Simulation summary

[r²SCAN] LuMg2O6Sb(11-26) (R3, rhombohedral): E_surf = 1.73 J/m2
[DD-r²SCANH with spin-orbit coupling] CdZnTe2 (I-42d): calculated energy band gap = 1.78 eV
[r²SCAN] AgK2NbS4(001) (Fddd, orthorhombic): E_surf = 0.13 J/m2
[r²SCAN] Al6Fe5(123) (Immm, orthorhombic): r2SCAN-calculated hydrogen adsorption energy ΔE_H = -0.52 eV, r2SCAN-calculated nitrogen adsorption energy ΔE_N = -1.06 eV, r²SCAN adsorption energy difference ΔE_H* − ΔE_N* = 0.541 eV